Computed values

formula	space group	theory	volume [Å3/atom]
rhombohedral SnCu3Fr2F12	R-3m, no. 166	r2SCAN meta-GGA	17